{"compound": "HgZn₂S₂Te", "space_group": "#44", "method": "DFT-PBEsol", "mean density of states in a window of roughly ±0.4 eV centred on EF [states/eV per atom]": 0.047}
{"compound": "Sc₄PdZnGa₂", "space_group": "#166", "system": "(112̄0) facet, film thickness 9.3 Å", "method": "DFT-PBEsol", "mean density of states in a window of roughly ±0.2 eV centred on EF [states/eV per atom]": 0.875}
{"compound": "Hf₂PbC", "space_group": "#194", "system": "(112̄0) facet, film thickness 8.3 Å", "method": "r2SCAN+rVV10+SOC", "vacuum work function [eV]": 3.81}
{"compound": "Cd₂HgTe₃", "system": "thin film exposing the (100) face, thickness ≈ 14 Å, indexed as {11-20} in the underlying hexagonal cell, Se substituted for the outermost Te", "method": "DFT-PBEsol", "mean nearest-neighbor separation [Å]": 2.700, "separation of the outermost nuclei along the surface normal [Å]": 11.40, "separation between a replacement atom and the closest atom in the rest of the thin film [Å]": 2.579}